DFT results

At the PET-OMAD-S+D3(BJ) (machine-learned potential) level, In2SeS (R3m) (+1.5% biaxial strain in the (0001) plane) shows a lowest optical phonon at the zone centre (negative if imaginary) of 30.42 cm⁻¹. According to PBEsol, RuZrN2 (R-3m) ([0001]–[1-100] shear strain: +3.6%) has a lowest optical phonon at the zone centre (negative if imaginary) of 119.2 cm⁻¹. According to PBE, Ni2PCl (P-4m2) (+2% (001) biaxial strain) has a lowest optical phonon at the zone centre (negative if imaginary) of 109.0 cm⁻¹. At the PBEsol level, Mg4CdO5 (Immm) (at 4 GPa) shows a lowest optical phonon at the zone centre (negative if imaginary) of 107.7 cm⁻¹. At the PBE level, Sr2MgWO6 (I4/m) (-1% biaxial strain in the (001) plane) shows a lowest optical phonon at the zone centre (negative if imaginary) of 47.67 cm⁻¹, a mean electronic relative permittivity of 4.350, a long-wavelength refractive index (mean over directions) of 2.086 and a birefringence (extraordinary less ordinary index) of 0.018. According to PBE, an isolated sheet of gallium monoselenide (+2.4% equibiaxial in-plane strain) has a lowest optical phonon at the zone centre (negative if imaginary) of 53.72 cm⁻¹. According to PBE, stannite copper zinc tin selenide (+0.5% (100) biaxial strain) has a lowest optical phonon at the zone centre (negative if imaginary) of 57.30 cm⁻¹. At the PBEsol level, an isolated sheet of WTaS4 (+1.5% in-plane uniaxial strain perpendicular to the shortest lattice vector, other dimensions fixed) shows a lowest optical phonon at the zone centre (negative if imaginary) of 111.5 cm⁻¹. When KTa0.5Nb0.5O3 (alloy) is measured, the refractive index is 2.275 (film, at 488 nm). At the PBEsol level, NbTaK2O6 (P4mm) shows a lowest optical phonon at the zone centre (negative if imaginary) of -63.25 cm⁻¹, a mean electronic relative permittivity of 5.737 and a long-wavelength refractive index (mean over directions) of 2.395. At the MACE-MPA-0 (machine-learned potential) level, NiPdSi4 (R-3m) (remark: doubtful: it relaxed to a cell whose proportions differ from the given one's by over 8%) shows a lowest optical phonon at the zone centre (negative if imaginary) of 30.75 cm⁻¹. At the SevenNet-0 (machine-learned potential) level, zinc-blende gallium monoarsenide (+1% (001) biaxial strain) shows a lowest optical phonon at the zone centre (negative if imaginary) of 214.4 cm⁻¹. According to PBE+D3(BJ), indium(II) telluride (C2/m) (-3% (001) biaxial strain) has a lowest optical phonon at the zone centre (negative if imaginary) of 48.38 cm⁻¹. According to GFN1-xTB (tight binding), ZrWS4 (P-6m2) (remark: doubtful: it relaxed to a cell whose proportions differ from the given one's by over 8%) has a lowest optical phonon at the zone centre (negative if imaginary) of 23.73 cm⁻¹. At the GFN1-xTB (tight binding) level, an isolated sheet of MoWSe4 (+4% equibiaxial in-plane strain) shows a lowest optical phonon at the zone centre (negative if imaginary) of 82.22 cm⁻¹. At the optB88-vdW level, Pb3SeTe2 (P-3m1) shows a lowest optical phonon at the zone centre (negative if imaginary) of 37.36 cm⁻¹. At the PET-MAD-S 1.6 (machine-learned potential) level, RuSe2 (Pnnm) shows a lowest optical phonon at the zone centre (negative if imaginary) of 135.3 cm⁻¹. According to PBEsol, AlScN2 (P3m1) has a lowest optical phonon at the zone centre (negative if imaginary) of 209.2 cm⁻¹, a mean electronic relative permittivity of 5.928, a long-wavelength refractive index (mean over directions) of 2.435 and a birefringence (extraordinary less ordinary index) of -0.001. According to SevenNet-l3i5 (machine-learned potential), MnTiBa2O6 (P4/mmm) (remark: not the ground state) has a lowest optical phonon at the zone centre (negative if imaginary) of -194.5 cm⁻¹. At the PBE level, GaAlP2 (P-4m2) (-0.75% [110] uniaxial strain) shows a lowest optical phonon at the zone centre (negative if imaginary) of 122.2 cm⁻¹. According to MACE-MPA-0 (machine-learned potential), titanium orthosilicate (C2) has a lowest optical phonon at the zone centre (negative if imaginary) of 35.11 cm⁻¹. At the LDA level, cesium trifluorostannate (Pm-3m) shows a lowest optical phonon at the zone centre (negative if imaginary) of -182.2 cm⁻¹. According to SevenNet-0+D3(BJ) (machine-learned potential), LiBiSn2O6 (P4/mmm) has a lowest optical phonon at the zone centre (negative if imaginary) of -253.0 cm⁻¹. According to MACE-MPA-0+D3(BJ) (machine-learned potential), Al2GaB2As5 (Imm2) (-1% [100] uniaxial strain) has a lowest optical phonon at the zone centre (negative if imaginary) of 63.42 cm⁻¹. At the PET-OMat-S (machine-learned potential) level, Al7P2As5 (R3m) shows a lowest optical phonon at the zone centre (negative if imaginary) of 42.20 cm⁻¹.